{"formula": "ordered ZrS0.5SeTe0.5", "sg": "Pm", "xc": "PBE+D3(BJ)", "formation energy from the elements [eV per atom]": -1.3}
{"formula": "RuNiSi2", "sg": "Pmn21", "xc": "r²SCAN", "formation energy from the elements [eV per atom]": -0.6}
{"formula": "MoSeTe", "sg": "Pmn21", "xc": "LDA", "remark": "doubtful: it includes the strain energy of another functional's geometry", "formation energy from the elements [eV per atom]": -0.4}
{"formula": "ZrSe3", "case": "sheet", "xc": "PBE", "formation energy from the elements [eV per atom]": -1.1}
{"formula": "B2 CoAl", "sg": "Pm-3m", "xc": "vdW-DF-cx", "remark": "doubtful: it includes the strain energy of another functional's geometry", "formation energy from the elements [eV per atom]": -0.6, "measured": "formation enthalpy -110.5 kJ/mol, or -0.5726 eV/atom (cubic, 298 K)"}
{"formula": "Pb4Hf2TiSnO12", "sg": "Imm2", "xc": "MACE-MPA-0 (machine-learned potential)", "formation energy from the elements [eV per atom]": -2.4}
{"formula": "BiAs3SeTe5", "sg": "Cm", "xc": "PBE+D3(BJ)", "formation energy from the elements [eV per atom]": 0.0}
{"formula": "In2Al2PAs3", "sg": "Cm", "xc": "LDA", "formation energy from the elements [eV per atom]": -0.3}